Calculated properties

Crystal  Symmetry  System  Theory  Remark  Result
gaseous RuH2  -  name: ruthenium dihydride  ωB97M-V//ωB97X-D3(BJ)  -  ground-state multiplicity 3
an N vacancy near the interface of Si3N4 on the polar faces of Al0.25Ga0.75N  -  1.2 Å into the amorphous Si3N4 from interface 1, the metal face, (0001), of Al0.25Ga0.75N against Si3N4, total charge +2, reaction: H in the N vacancy → the vacancy + H on a nearby anion  DFT-HSE06  one path at one site in one model; a higher saddle may be missing; more than one step, with one saddle converged; not checked against measurements  forward activation energy 2.56 eV
decomposition of adsorbed Mo(CO)$_2$ to adsorbed Mo(CO) and adsorbed CO on Mo(321) with 10.8 preadsorbed N atoms per nm²  -  1.11 nm² cell  optB88-vdW//rev-vdW-DF2  this method puts whole depositions too far uphill; the surface itself rearranges; the layer rearranges into a higher form than its reference, and a lower one may exist; the layer rearranges into a lower form than its reference; the layer has a lower arrangement that the search missed; the search may have missed a lower arrangement of the layer  ΔE$_{rxn}$ (species adsorbed separately) -0.52 eV
reaction Si(CH3)(OC(CF3)(CHC(CF3)(O)))* → hfac* + SiCH3* on Cu(111)  -  hfac: hexafluoroacetylacetonate  harmonic transition-state theory on rev-vdW-DF2  this method missed its lab check on barriers  log10 of the forward rate coefficient in s⁻¹ at 200 °C 7.4; log10 of the forward rate coefficient in s⁻¹ at 300 °C 8.5; log10 of the forward rate coefficient in s⁻¹ at 400 °C 9.3; log₁₀(k_−1/s⁻¹), reverse step, per site with θ = 1 for each reacting adsorbate, T = 300 °C 11.7
gaseous ZrF(NH2)⁺  -  doublet, cation of: amidofluorozirconium  ωB97X-D3(BJ)  -  E$_{ZPE}$ 0.719 eV; lowest vibrational frequency in the harmonic approximation 119 cm-1; highest harmonic frequency 3597 cm-1
PdHfSi  Pnma, No. 62  r2SCAN structure, axes b < a < c  LAK  its Fermi surface is small, so slight doping could change this greatly  mean Fermi velocity v$_F$ 4.03 ×10⁵ m/s
amorphous-phase Ga$_2$O$_3$  -  O atom (bonded to 3 Ga; 3.32 Å from the defect) at an O vacancy (charge 0; the missing O was bonded to 3 Ga; nearest metals Ga at 1.4 Å, Ga at 1.5 Å, Ga at 2.3 Å, Ga at 3.2 Å and Ga at 3.6 Å)  DFT-r2SCAN  such values missed their lab check; a learned potential made the glass  C_Q (e²qQ/h) of ¹⁷O 4.00 MHz; asymmetry parameter η of the electric field gradient tensor 0.05
Pbcn HfO$_2$ (111) slab in vacuum (3 cation layers)  -  indexed on a 4.9 × 5.7 × 5.2 Å cell, bare  HSE06 on r2SCAN+rVV10 geometries  not checked against measurements  energy of the parent bulk crystal relative to the bulk monoclinic (P21/c) phase 65.5 meV per cation
Al$_{0.67}$Sc$_{0.33}$N (wurtzite), Ge content 6.25% of cation sites, compensating cation vacancies 2.08% of cation sites  -  stress-free, one quasi-random Al28Sc16Ge3N48 cell, single domain  r2SCAN+rVV10  not checked against measurements  piezoelectric stress coefficient e$_{33}$ 2.52 C/m2; piezoelectric stress coefficient e$_{31}$ -0.57 C/m2; piezoelectric stress coefficient e$_{15}$ -0.25 C/m2; effective e$_{31}$ of a clamped film -2.10 C/m2
amorphous InGaZnO$_4$ quenched at 3 K/ps  -  Ga atom (bonded to 4 O; 3.63 Å from the defect) at an O vacancy (charge 0; the missing O was bonded to 1 In and 2 Ga; nearest metals Ga at 1.7 Å, In at 1.9 Å, Ga at 2.4 Å, In at 3.3 Å and Ga at 3.4 Å)  LAK on r2SCAN geometries  such values missed their lab check; a learned potential made the glass  NQCC C_Q for Ga-71 18.3 MHz
reaction [RuO$_3$(OH)(H$_2$O)](aq) ⇌ [RuO$_4$]⁻(aq) + H$_2$O + H⁺(aq)  -  -  ωB97M-V/C-PCM//B3LYP-D4 with no outer waters and a literature proton hydration energy  the same calculation in ωB97M-V/SMD missed its lab check  ionisation constant pKa at 25 °C -5.2
gas-phase reaction IrCp(CO)(OH2) → IrCp(OH2) + CO  -  -  PBE0-D3(BJ)  -  Ir-C bond distance to the departing ligand in the reactant complex 1.809 Å; sum of Wiberg-Mayer bond orders to the leaving ligand 1.36; relaxed bond force constant k$_{relaxed}$ for the bond that dissociates 484 N/m; q$_{Bader}$(LG), reactant (LG = leaving group) -0.33 e; electronic dissociation energy to unrelaxed fragments 332 kJ mol⁻¹